Crystal  Symmetry  Functional  v_t (polycrystal) [km s⁻¹]  Θ_D (elastic) [K]
Ni8CuAu  C2/m  EAM (force field)  2.535  373.9
RbCaVI5Cl  P1  PET-OMat-S (machine-learned potential)  1.010  95.83
Sc8Ir4ZnIn  C2/m  PET-OMat-S (machine-learned potential)  2.076  257.2
NaLiTiF6  P312  DFT (PBEsol)  3.019  443.3
Sr2Na4SeS3  Cm  SevenNet-0 (machine-learned potential)  2.528  283.0
NpRh3  R-3m  DFT (PBEsol)  2.336  313.3
FeCoPt2Ni3  P2/m  EAM (force field)  2.022  295.9
Mn10FeNiCo8  I4/mmm  PET-OMat-S (machine-learned potential)  3.326  485.8
Be2Si2AsP3  Pm  DFT (PBEsol)  4.648  594.7
Ba2SrMg3O6  C2  SevenNet-0 (machine-learned potential)  2.938  379.3
BaCaCu8P4  C2/m  PET-OMat-S (machine-learned potential)  2.196  287.2
HfZr3Pd4Ge4  Pm  DFT (PBEsol)  2.970  385.9
MgZnIn4Si2N8  Amm2  SevenNet-l3i5 (machine-learned potential)  3.508  493.1
Cu4C4N4SeS3  Cm  PET-OMAD-S (machine-learned potential)  2.298  298.1
FeCo3  I4/mmm  r2SCAN meta-GGA  2.764  415.3
TiV5Co5Ir  Cm  PET-OMat-S (machine-learned potential)  2.226  321.2
Cd2HgZn2S5  Cm  Stillinger-Weber (force field)  2.440  286.6
La2IrRu2Ni  C2/m  SevenNet-l3i5 (machine-learned potential)  1.673  211.9
CaCo2B2N  I4/mmm  DFT (PBEsol)  4.072  626.4
Ca4Pd3PtIn2  P1  r2SCAN meta-GGA  2.052  241.1
Sc8SnSiGe2S4  C2/m  MACE-MPA-0 (machine-learned potential)  3.078  378.2
Ba2Mg2SiGe  Pmc2_1  DFT (PBEsol)  2.394  262.6
Hg4Zn6SeSTe8  Cm  Stillinger-Weber (force field)  1.669  181.6
Y3Ga2Sn2  C2/m  DFT (PBEsol)  2.480  285.2